Computed values

Ag4Zn2Al in Cmmm, neutral point defect Va_Ag (10-fold site), 28-atom simulation cell by hybrid DFT (HSE06) (remark: doubtful) → D(E) averaged from about 0.4 eV below to about 0.4 eV above E_F 0.247 states/eV per atom
In4AlN2As3 in R3m by BLYP → D(E) averaged from about 0.2 eV below to about 0.2 eV above E_F 0.134 states/eV per atom
cobalt monoboride (CoB) in Pnma by rev-vdW-DF2 → D(E) averaged from about 0.4 eV below to about 0.4 eV above E_F 0.394 states/eV per atom
Ba2ZnSn in P2_1/m, point defect Al_Sn, 1-in-8 replacement by DFT (r2SCAN) → substitution energy E_sub 1.60 eV
Ti4Ir3 in R-3 by GAM → D(E) averaged from about 0.4 eV below to about 0.4 eV above E_F 1.039 states/eV per atom
Hf3CuC in Cmcm, (110) surface, slab thickness = 6.3 Å by HSE12 → WF 3.13 eV
MnSn4Te5 in I4, (110) surface, 13.8 Å film by DFT (r2SCAN) (remark: not the ground state) → E_surf 0.22 J/m^2
LaZrSbO6 in P312, (11-20) surface, slab thickness = 8.1 Å by hybrid DFT (HSE06) → ionization energy 7.66 eV